We ran MACE-MPA-0 (machine-learned potential) on LaHfNi2 in Amm2 and found that its E_form is -0.29 eV/atom.
We ran MACE-MPA-0 (machine-learned potential) on CaZnO2 in P3121 and found that its min. optical phonon freq. at Γ (imag. as negative) is 34.27 cm^-1.
We ran HSE06 on Hf2CO in P4/mmm and found that its computed electronic band gap is 0.00 eV.
We ran MACE-MPA-0 (machine-learned potential) on Co2NiSi3P6 in C2 (under 8 GPa) (remark: without LO-TO splitting) and found that its highest Γ-point phonon frequency is 461 cm^-1.
When MgHfBi in P4/nmm is calculated with HSE06 (remark: without LO-TO splitting), the highest Γ-point phonon frequency is 232 cm^-1.
We ran PBEsol on CuPt in R-3m and found that its min. optical phonon freq. at Γ (imag. as negative) is 53.08 cm^-1.
When Ba2ZrTiO6 in Fm-3m is calculated with r2SCAN+D3(BJ)-ATM, the min. optical phonon freq. at Γ (imag. as negative) is 122.0 cm^-1, the ⟨ε∞⟩ is 5.124, the orientationally averaged refractive index in the long-wavelength limit is 2.264 and the birefringence Δn (ne − no) is 0.000.
We ran r²SCAN on Ba6MgZnSe8 in R32 (remark: without LO-TO splitting) and found that its highest Γ-point phonon frequency is 371 cm^-1.
We ran PET-OMat-S (machine-learned potential) on Sr2BeAs2 in Cmc21 (on the lattice of Sr2BeP2) (remark: without LO-TO splitting) and found that its highest Γ-point phonon frequency is 533 cm^-1.
When LaHfN2 in R-3m is calculated with PET-OMAD-S (machine-learned potential), the Hill shear modulus is 93.89 GPa, the Young's modulus (Voigt–Reuss–Hill average) is 239.2 GPa, the elastic tensor component C11 is 282.7 GPa, the elastic tensor component C12 is 100.7 GPa, the elastic tensor component C13 is 128.1 GPa and the elastic tensor component C33 is 315.9 GPa.
We ran r²SCAN on FeIr3 in Fmmm and found that its N(E) within ~0.4 eV of EF is 0.727 states/eV per atom, its spin polarization ratio near the Fermi energy is 2.16 % and its max. atomic spin moment ms is 3.221 Bohr magnetons.
We ran PBEsol+SOC on HfAuCoZn in F-43m (remark: not the ground state) and found that its N(E) within ~0.2 eV of EF is 0.732 states/eV per atom, its max. atomic spin moment ms is 0.939 Bohr magnetons and its maximum absolute local orbital moment is 0.070 Bohr magnetons.
When NaAg3ZrSe4 in P-43m is calculated with RS-DDH+SOC, the computed electronic band gap is 2.44 eV.
We ran r²SCAN on Cs2MoOBr5 in I4mm and found that its min. optical phonon freq. at Γ (imag. as negative) is 10.88 cm^-1.
We ran PBEsol on HfZr2WN4 in Pmm2 and found that its B0 is 297 GPa.
When zincblende Si0.5Ge0.5 (+1% isotropic strain within the (111) plane) is calculated with r²SCAN, the a-axis length is 5.574 angstrom, the volumetric mass density is 3.863 g cm⁻³, the mean NN distance is 2.402 angstrom, the shortest bond length from Ge to its first coordination sphere is 2.402 angstrom, the longest Ge bond length in the first coordination shell is 2.418 angstrom and the strain along the (111) plane normal is -0.343 %.
When ordered InAs0.5Sb0.5 in R-3m is calculated with PET-OMAD-S (machine-learned potential), the Hill shear modulus is 21.08 GPa, the Young's modulus (Voigt–Reuss–Hill average) is 56.34 GPa, the elastic tensor component C11 is 88.65 GPa, the elastic tensor component C12 is 36.83 GPa, the elastic tensor component C13 is 46.78 GPa and the elastic tensor component C33 is 78.00 GPa.
We ran PBEsol on Cr3W5 in Im-3m and found that its B0 is 305 GPa.
When β-TeO3 (under 4 GPa) is calculated with PET-OMAD-S (machine-learned potential) (remark: without LO-TO splitting), the highest Γ-point phonon frequency is 752 cm^-1.
We ran r²SCAN on MgCd2HgTe4 in P-42m and found that its computed electronic band gap is 1.06 eV.
We ran PBEsol on V3Mo in P4/mmm and found that its volume per atom is 13.5 Å³ per atom.
When LuGaAl2O6 in R3m is calculated with RS-DDH, the computed electronic band gap is 5.61 eV.
We ran MACE-MPA-0 (machine-learned potential) on LuSc2AlO6 in R3 and found that its volume per atom is 11.5 Å³ per atom.
We ran r²SCAN on ordered ScSi0.75Ge0.25 in Cm and found that its volumetric mass density is 3.816 g cm⁻³, its mean NN distance is 2.609 angstrom, its a-axis length is 8.000 angstrom, its cell length b is 7.375 angstrom, its length of lattice vector c is 5.355 angstrom and its angle β between the conventional lattice vectors a and c is 111.9 deg.
We ran HSE06 on RbHS in P21/m and found that its computed smallest direct gap is 4.239 eV.
When CaMg3Se4 in Cm (under 2 GPa) is calculated with PBEsol, the volume per atom is 25.0 Å³ per atom.
When KAgBr2 in P4/nmm is calculated with PBEsol, the volume per atom is 31.7 Å³ per atom.
When LiAg3 in Pm-3m is calculated with r²SCAN, the E_form is -0.11 eV/atom.
We ran PET-MAD-S 1.6 (machine-learned potential) on Ag3SO4F in P-43m and found that its volume per atom is 13.9 Å³ per atom.
When ZrSnO4 in I-4m2 (+1.6% isotropic strain within the (001) plane) is calculated with HSE06, the computed electronic band gap is 4.77 eV.
Experiment gives unstrained InSe (rhombohedral, R3m) a smallest direct gap of 1.35 eV. We ran HSE06+D3(BJ) on gamma-InSe (under uniaxial strain of +3% in the [1-100] direction) and found that its computed smallest direct gap is 0.909 eV.
When Rb2NbSeCl5 in I4mm is calculated with HSEsol, the computed smallest direct gap is 2.531 eV.